Calculated properties

## hydroxylated monoclinic HfO2(-111), with 2.3 terminal OH and 2.3 bridging OH per nm², band of the Hf-Cl stretch of Cl bonded to Hf (mixed with the skeletal bend at Hf bonded to three Cl and three O; skeletal bend at Hf bonded to Cl and six O; one mode per cell) at the reacting site after the step O-H* + HfCl4 → O-HfCl3* + HCl, 1.3 nm² cell
PBEsol results
remark: not checked against measurements; the product may have lower forms; less sure, as it couples to atoms that were held
IR band intensity per simulation cell (electric field along the surface normal): 7.9 km/mol

## otherwise hydrogen-terminated Si(110) surface, band of the twist of SiH2 bonded to C and Si (mixed with the rock of CH3 bonded to Si; bend of SiH bonded to three Si; one mode per cell) at the reacting site after the step SiH3CH3(g) → SiH2CH3* + H* (at two bonded surface atoms (bare Si and bare Si)), 1.3 nm² supercell
r2SCAN+rVV10 results
remark: not checked against measurements; this method's intensities are noisy on Si and Ge, and weak ones by twofold or more; the product may have lower forms
IR band intensity per simulation cell (electric field along the surface normal): 0.7 km/mol

## low-cristobalite SiO₂(101) (single-silanol coverage: 4.9 nm⁻²), band of the Si-O stretch of OH bonded to Si (mixed with the bend of OH bonded to Si; motion of the slab's own bonds; one mode per cell) at the reacting site before the step O-H* + SiMe3Cl → O-SiMe2Cl* + CH4, 1.6 nm² supercell
r2SCAN+rVV10 results
remark: not checked against measurements
IR band intensity per simulation cell (electric field along the surface normal): 0.0 km/mol

## β-Si3N4(0001) with 6.0 NH2 and 6.0 NH per nm², band of the symmetric N-H stretch of NH2 bonded to Mo (one mode per cell) at the reacting site after the step N-MoF5* + NH3 → N-MoF4(NH2)* + HF (earlier: MoF6 binds at N-H and loses F as HF; one surface proton had also moved), 1.5 nm² cell
PBEsol results
remark: not checked against measurements; the product may have lower forms
IR band intensity per simulation cell (electric field along the surface normal): 18 km/mol

## dimerized Ge(100)-(2×1) slab with one Ge–OH and one Ge–H bond per dimer (all Ge–OH on the same side of the row), band of the O-H stretch of OH bonded to Ge (4 modes per cell), 1.3 nm² supercell
r2SCAN+rVV10 results
remark: not checked against measurements; this method's intensities are noisy on Si and Ge, and weak ones by twofold or more
IR band intensity per simulation cell (electric field along the surface normal): 76 km/mol